InGaZnO4 (amorphous, low density, 5.53 g/cm³), In atom (with a share of the trapped electrons; neighbours O at 2.22, 2.31, 2.36 and 2.43 Å; nearest metal Zn at 2.96 Å; 2.47 Å from the defect) at interstitial H (charge -1; as a hydroxyl; nearest metals Zn at 2.4 Å, In at 2.5 Å, In at 2.5 Å, In at 2.6 Å and Ga at 2.9 Å) by DFT-r2SCAN (remark: such values missed their lab check, which had only other elements; a learned potential made the glass; it may ionize in a larger cell; metals trap two of the electrons, and in HSE06 such forms are almost never as stable as charge +1) → indium-115 quadrupolar coupling C_Q 169 MHz, η_Q 0.67
second reaction intermediate of Si–N bond cleavage by H2O, assisted by H3PO4, in the Si(NH2)3-NHSiF3 cluster model of silicon nitride in water, 3 further explicit waters, etchant at 1 mol/L, associative path; at this point: adduct by B3LYP-D4/C-PCM → distance between the central Si and the leaving N 1.742 angstrom, new Si–O bond length 1.824 angstrom, ∠(new bond, bond to LG) 89 deg
Si-doped monoclinic ZrO2 (P21/c) with 12.5% of cation sites substituted, fully relaxed, single Zr28Si4O64 SQS by DFT (LDA) (remark: not checked against measurements; the monoclinic phase is strongly distorted; a more distorted form of the stress-free monoclinic phase is lower) → shortest axis of the pseudocubic unit cell 5.036 angstrom, b_pc (a_pc ≤ b_pc ≤ c_pc) 5.046 angstrom, length of the longest pseudocubic cell edge 5.279 angstrom
Ta segregated at the fcc Rh Σ5 (210)[001] symmetric tilt GB, solute in place of Rh, solute density per area 1.24 nm⁻² by PBEsol + Landauer transport (remark: the same calculation in r2SCAN missed its lab check on pure metals' clean boundaries; may not be converged) → solute-induced increase in specific grain boundary resistance 0.058 fΩ m², specific resistance (resistance × area) 0.376 fΩ m², mean electron reflectivity 46.8 %, Landauer G/A 1.246 ×10¹⁵ S/m²
Al5W (space group P6322), interstitial C by DFT-PBEsol (remark: not checked against measurements) → relative formation energy of C (most stable site = 0) under extreme Al-rich conditions, at which a native defect forms at no energy cost 0.00 eV, relative formation energy of C (most stable site = 0) under extreme W-rich conditions, at which a native defect forms at no energy cost 0.00 eV, formation energy relative to the most stable C site, at the midpoint of the chemical potential range 0.00 eV
CH3CCH adsorbed on (110)-oriented, Al/Ni-terminated NiAl after predeposition of 12.8 Al atoms per nm², surface cell area 0.94 nm² by optB88-vdW//rev-vdW-DF2 (remark: the same calculation in rev-vdW-DF2 missed its lab check on clean surfaces) → ΔE_ads (negative for stable adsorption) -1.81 eV, ΔE_ads relative to the clean surface (positive = weaker adsorption) 0.13 eV
4H-SiC (space group P63mc), F on C's site, 4H polytype, hexagonal (h) C site, charge +3 by DFT-HSE06 → nearest-neighbor F–Si distance 1.91 angstrom, 2nd to 3rd shortest F–Si interatomic distance 2.24 angstrom, F–Si distance (4th nearest Si atom) 2.34 angstrom
CaGe2 (space group P6_3mc), structure optimized with r2SCAN by DFT-HSE06 → G/A (ballistic) across (0001) 0.0571 ×10¹⁵ S/m², G/A (ballistic) across (10-10) 0.0665 ×10¹⁵ S/m², G/A (ballistic) across (11-20) 0.0661 ×10¹⁵ S/m², G/A (ballistic) across (10-11) 0.0669 ×10¹⁵ S/m²
zinc-blende GaP (space group F-43m), phosphorus vacancy defect, charge -2, spin 1/2, about C2 symmetry, nucleus: P with 4 Ga at 2.34 to 2.39 Å, 4.49 Å from the atom with the most spin, mean of 2 alike by DD-PBE0 on HSE06 geometries (remark: this charge is never the stable one; the isotropic part lacks core polarization) → isotropic component of the phosphorus-31 hyperfine tensor 64.1 MHz, anisotropic part of the ³¹P hyperfine tensor, (A∥ − a_iso)/2 7.89 MHz
sodium- and aluminum-codoped wurtzite ZnO, with 16.7% and 16.7% of cation sites occupied, respectively, fully relaxed, single Zn32Na8Al8O48 SQS by r2SCAN+rVV10 → mean in-plane Born effective charge of Zn (plane normal to c) 2.01 e, average Born effective charge of Zn along the c axis 2.07 e, mean in-plane Born effective charge of Na (plane normal to c) 0.99 e, average Born effective charge of Na along the c axis 1.04 e, mean in-plane Born effective charge of Al (plane normal to c) 2.65 e, average Born effective charge of Al along the c axis 2.70 e
gaseous CoMe(CO)2, name: dicarbonyl(methyl)cobalt by r2SCAN-D4//ωB97X-D3(BJ) (remark: the singlet is spin-contaminated, so the true gap may differ much) → triplet-to-singlet electronic energy change 0.21 eV
third intermediate in the aqueous cleavage of the Si-Si bond of SiF3-Si(SiH3)3 (a cluster model of silicon) by OH⁻, 3 further explicit waters, etchant at 1 mol/L, associative path; at this point: with the bond broken and a new group on the center by ωB97M-V/SMD//B3LYP-D4 → partial charge on the central Si from IAO population analysis 2.07 e, IAO-derived partial atomic charge on the Si being displaced -0.51 e, new-bond Si–O Wiberg index 1
tetragonal (P42/nmc) ZrO2 with Sb on 12.5% of the cation sites and compensating vacancies on 3.12% of the O sites, stress-free, one quasi-random Zr28Sb4O62 cell by r2SCAN+rVV10 (remark: not checked against measurements; the tetragonal cell is distorted, and is tetragonal only on average) → shortest axis of the pseudocubic unit cell 5.095 angstrom, b_pc (a_pc ≤ b_pc ≤ c_pc) 5.131 angstrom, length of the longest pseudocubic cell edge 5.249 angstrom
α-Co, migration of the Cu_{Co}–Vac_{Co} pair, path: the lowest for long-range travel by DFT-PBEsol → barrier height for migration 1.02 eV
organosilicate glass (SiCOH) in porous form (methyl:Si = 2:3, cell formula Si27C18O45H54), reaction Si-O + H2O → Si-OH + H-O of one molecule with one Si-O bond, single reaction site picked for a low TS: breaking bond 1.61 Å, first shell of attacked Si 4 O, first shell of leaving O 2 Si, angle at leaving atom 133° by rev-vdW-DF2 on r2SCAN+rVV10 geometries (remark: the same calculation in r2SCAN+rVV10 missed its lab check on reaction energies; the glass is a bond-switching model) → reaction energy relative to the gas-phase molecule and the pristine glass (negative = exothermic) -0.18 eV
Pd2Be (space group I4/mmm), structure optimized with r2SCAN by r2SCAN + spin-orbit coupling → mean Fermi velocity v_F 9.38 ×10⁵ m/s
c-Si, tantalum on a lattice site, charge 0, spin 1/2, about D2d symmetry, nucleus: Si with 4 Si at 2.35 to 2.36 Å, 5.98 Å from the atom with the most spin, mean of 8 alike by DFT-HSE06 (remark: the isotropic part lacks core polarization) → ²⁹Si principal hyperfine coupling constant (smallest in magnitude) -0.67 MHz, median-magnitude eigenvalue of A(²⁹Si) -0.76 MHz, largest-magnitude principal value of the ²⁹Si hyperfine tensor -1.48 MHz
zinc-blende InAs (space group F-43m), interstitial Fe by r2SCAN+rVV10 → nearest-neighbour Fe–As distance, charge state +2 2.55 angstrom, nearest-neighbour Fe–As distance, charge state +1 2.55 angstrom
HF on the mixed aluminum/rhodium-terminated RhAl (110) surface by detailed balance with unit sticking on r2SCAN+rVV10//rev-vdW-DF2 (remark: the same calculation in rev-vdW-DF2 missed its lab check on binding energies) → log10(k_d/s⁻¹) for desorption at 200 °C 11.1, log10(k_d/s⁻¹) for desorption at 300 °C 11.5, log10(k_d/s⁻¹) for desorption at 400 °C 11.7
two-atom system of uncharged C and Pt in free space, lowest-energy state found, with respect to the isolated atoms by scalar-relativistic LDA (remark: not checked against measurements) → two-body interaction energy at 0.5 Å separation 719.1 eV, two-body interaction energy at 0.6 Å separation 400.2 eV, two-body interaction energy at 0.7 Å separation 223.4 eV
the aqueous cleavage of the Si-O bond of Si(OH)F2-OSi(OH)3 (a cluster model of SiO2) by water (helped by H3PO4), 3 further explicit waters, etchant at 1 mol/L, associative path by PBE0-D3(BJ)/SMD//B3LYP-D4 (remark: this method missed its lab check) → Gibbs free energy of activation ΔG‡ at 25 °C for the greatest climb from the reactants or any previously reached minimum 58.6 kJ mol⁻¹, common logarithm of the transition-state theory (TST) rate per bond per second in 1 molar etchant at 25 °C 2.5
the gas-phase ion-pair formation e⁻ + c-C4HF7 → c-C4F7⁺ + H⁻ + e⁻, parent molecule: heptafluorocyclobutane by r2SCAN-D4//ωB97X-D3(BJ) (remark: not checked against measurements) → thermodynamic threshold (T = 0 K) 13.43 eV
NiO(100) at zero adsorbate coverage, etch step CHF3(g) → CHF2 (near the surface, with no covalent bond to it) + F (on 1 Ni) (CHF3 breaking its C-F bond), 1.38 nm² surface cell by rev-vdW-DF2//r2SCAN+rVV10 (remark: not checked against measurements; no Hubbard U) → ΔE_ads before reaction (negative if bound) -0.23 eV
gas-phase reaction BH2(vinyl) → BH + C2H4 by transition-state theory on ωB97M-V//PBE0-D3(BJ) (remark: not checked against measurements; the saddle lies below the separated products) → decadic logarithm of k∞ in s⁻¹ at a temperature of 200 °C -24.8, decadic logarithm of k∞ in s⁻¹ at a temperature of 300 °C -17.6, decadic logarithm of k∞ in s⁻¹ at a temperature of 400 °C -12.5
Sc-doped ZnO (P63mc, 2.78% of Zn sites substituted, 1.2×10²¹ cm⁻³), without spin-orbit coupling, periodic arrangement of neutral dopant atoms, undoped bulk r2SCAN cell dimensions by HSE06 on r2SCAN geometries (remark: not checked against measurements) → Fermi level relative to the conduction band minimum in the rigid-band model of the undoped host with the same number of electrons 1.175 eV, DOS at the Fermi level in the rigid-band approximation (undoped host, same electron density) 1.9e+21 per eV per cm³
gaseous RhOBr2⁺, triplet, cation of: dibromooxorhodium by B2GP-PLYP-D3(BJ)//ωB97X-D3(BJ) (remark: the singlet is spin-contaminated, so the true gap is probably about twice this) → triplet-to-singlet electronic energy change 0.55 eV
VCp2 adsorbed on hydroxylated α-Al2O3(0001), with 15.3 bridging OH per nm², coverage 0.73 per nm², intact by r2SCAN+rVV10 → Bader charge on the adsorbate (net, positive for electron loss) 0.00 e, vacuum level shift ΔE_vac due to adsorption 0.09 eV, absolute Hirshfeld spin moment of the adsorbate 3.02 Bohr magnetons
adsorbate-free Si(001)-(2×1), reaction BH3(g) → BH2* + H* (dissociative adsorption; BH2 goes to the As atom and H to the Si atom) at the two atoms of one dimer (bare Si and bare As), 2.36 nm² surface cell by HSE06-D3(BJ)//r2SCAN+rVV10 (remark: r2SCAN+rVV10 missed its lab check on barriers; a barrierless path may exist; a higher saddle may lie on the way; its electronic state is in doubt; the adsorbed state is at another site; the saddle may be that of another motion) → ΔE‡ (from the adsorbed state) 1.29 eV
Y3Ir (space group Pnma), r2SCAN cell and atomic positions, with b > a > c by DFT-PBEsol → ρλ along the a axis at constant λ 33.8 ×10⁻¹⁶ Ω m², b-axis ρ₀λ figure of merit in the constant-mean-free-path approximation 31.7 ×10⁻¹⁶ Ω m², ρλ along the c axis at constant λ 33.2 ×10⁻¹⁶ Ω m², resistivity-mean free path product ρλ in the constant-λ approximation (from the orientationally averaged conductivity) 32.9 ×10⁻¹⁶ Ω m²
gas-phase ion-pair formation e⁻ + AlMe2(NH3) → AlMe(NH3)⁺ + CH3⁻ + e⁻ by CCSD(T)//ωB97X-D3(BJ) (remark: not checked against measurements) → thermodynamic threshold (T = 0 K) 8.56 eV
reaction of HF with the arsenic-doped oxide model cluster Si(OH)3-OAs(OH)2 in water that breaks the Si–O bond, associative pathway, 3 additional explicit waters, etchant concentration 1 mol/L by B3LYP-D4/C-PCM (remark: this method missed its lab check) → Gibbs free energy increase at 25 °C between the two points that define the ωB97M-V barrier 46.0 kJ mol⁻¹
Σ3 (112)[1-10] STGB in fcc Al by RPBE (remark: the same calculation in r2SCAN missed its lab check) → γ_GB 0.376 J m⁻²